Simulation summary

LiMgIrH<sub>6</sub> in F-43m, #216, spin-restricted
functional: r2SCAN
ΔE<sub>f</sub>: -0.49 eV per atom

alpha-titanium monoxide
functional: r2SCAN
degree of current spin polarization (negative when minority-spin dominated): 0.0 %
minimum plasma energy ħω_p over all directions: 0.65 eV
maximum plasma frequency over all directions: 1.10 eV
electron mean free path–resistivity product λρ_0: 123.9 10⁻¹⁶ Ω m²
resistivity times electron mean free path along the axis where the product is smallest: 80.0 10⁻¹⁶ Ω m²
resistivity scaling figure of merit ρ<sub>0</sub> × λ (worst axis): 184.5 10⁻¹⁶ Ω m²

lithium cyanate in R3m, #160
functional: r2SCAN
remark: without LO-TO splitting
top zone-centre optical mode: 2288 cm^-1

BaSn<sub>5</sub> in P6/mmm, #191
functional: PBEsol
ΔE<sub>f</sub>: -0.36 eV per atom

LiIn<sub>3</sub>Bi in Cm, #8
functional: r²SCAN+rVV10, from the optical spectrum
plasma frequency of the conduction electrons: 5.20 eV

Ni<sub>3</sub>In<sub>2</sub>Se<sub>2</sub> in R-3m, #166
functional: PBEsol
phonon-limited resistivity along the most conductive direction at 300 K: 33.91 uOhm cm
ratio of the largest to the smallest principal resistivity: 1.44
resistivity due to phonon scattering at 77 K, calculated with Ziman's formula: 6.72 uOhm cm
phonon-limited TCR at 300 K: 0.36 % per K
Drude relaxation time at 300 K: 12.7 fs
ħω_p (PBEsol): 3.19 eV

InHfF<sub>7</sub> in Cmcm, #63
functional: r2SCAN
calculated E<sub>g</sub>: 5.99 eV

BaBeSiO<sub>4</sub> in P31c, #159
functional: r²SCAN+rVV10
ΔE<sub>f</sub>: -3.24 eV per atom

LiCu4P2 in P42/mnm
functional: a learned potential, Reuss's bound at 300 K, on a structure that the potential relaxed and DFT didn't
Reuss-averaged bulk modulus B<sub>R</sub> at 300 K (ML potential): 95.2 GPa

Y<sub>2</sub>CuO<sub>2</sub> in I4/mmm, #139
functional: PBEsol
mass per unit volume: 5.30 g/cm3
electronic density of states at the Fermi level N(E<sub>F</sub>): 0.21 per eV per atom

LaRh2Si2 in I4/mmm
functional: r2SCAN
mass per unit volume: 7.55 g/cm3
energy above the convex hull of competing phases: -61 meV/atom
cohesive energy: 5.96 eV per atom
electronic density of states at the Fermi level N(E<sub>F</sub>): 0.50 per eV per atom

Li2SiF6 in P-3m1
functional: r2SCAN
net magnetic moment μ: 0.00 μB/atom